DFT results

## film of cubic NaCl(100) on cubic Si(100), lattice match 2
r2SCAN+rVV10 with HSE06 band edges results
valence offset (film less substrate): -3.65 eV
conduction offset (film less substrate): 1.92 eV

## Im-3m Na(100) on Fm-3m GeTe(100)
r2SCAN+rVV10 results
remark: this method failed a lab check: work of separation
work of separation: 0.685 J/m²

## P63mc InN(11-20) on F-43m InP(110), fit 2
r2SCAN+rVV10 with HSE06 band edges results
valence offset (film less substrate): -0.777 eV
conduction offset (film less substrate): -1.47 eV

## half-Heusler DyNiSb(110)/tetragonal CuGaS2(110) stack
r2SCAN+rVV10 results
work of separation: 1.43 J/m²
shortest distance across: 2.26 Å
interface dipole: -1.34 eV

## orthorhombic YF3(010)/tetragonal Ca4As2O(001) stack
r2SCAN+rVV10 results
work of separation: 0.468 J/m²
shortest distance across: 2.32 Å
interface dipole: 0.339 eV

## half-Heusler DyNiSb(110)/orthorhombic GeSe(001) stack
r2SCAN+rVV10 results
work of separation: 1.33 J/m²
shortest distance across: 2.30 Å
interface dipole: -1.11 eV

## Pd(111)/HfO2(101) (tetragonal zirconia type)
r2SCAN+rVV10 results
remark: this method failed a lab check: a work of adhesion's change between two substrates
work of separation: 1.33 J/m²
work of adhesion (at most twice the metal's surface energy): 1.33 J/m²
contact angle: 107 degrees

## monolayer YOI stacked on monolayer WSeTe
r2SCAN+rVV10 with HSE06 band edges results
remark: this method failed a lab check: barrier for holes
hole barrier from the lower sheet into the upper: 2.26 eV

## Cmcm FeAl6(111) on P213 OsSi(110)
r2SCAN+rVV10 results
shortest distance across: 2.31 Å
interface dipole: -1.03 eV

## film of orthorhombic PdS2(001) on Ruddlesden-Popper Ca3Ti2O7(100)
r2SCAN+rVV10 with HSE06 band edges results
valence offset (film less substrate): 0.587 eV
conduction offset (film less substrate): -2.54 eV

## hexagonal Co(10-11)/orthorhombic BeSiN2(010) stack
r2SCAN+rVV10 results
remark: this method failed a lab check: work of separation
work of separation: 2.61 J/m²

## orthorhombic Ir2Si(010)/bcc W(110) stack
r2SCAN+rVV10 results
work of separation: 6.20 J/m²
shortest distance across: 2.54 Å
contact potential: 0.225 eV

## fcc Pb(110)/γ-Sr2GeSe4(100) stack
r2SCAN+rVV10 results
remark: this method failed a lab check: work of separation
work of separation: 0.407 J/m²

## zinc-blende BeTe(100)/chalcopyrite CaGeN2(001) stack
r2SCAN+rVV10 results
work of separation: 2.57 J/m²
shortest distance across: 1.65 Å
interface dipole: 3.03 eV

## orthorhombic CaTi2O4(021)/cubic TiC(100) stack
r2SCAN+rVV10 results
work of separation: 2.90 J/m²
shortest distance across: 2.18 Å
contact potential: -0.738 eV

## rock-salt HoAs(100)/orthorhombic Na2PtO2(001) stack
r2SCAN+rVV10 results
shortest distance across: 2.34 Å
interface dipole: 2.04 eV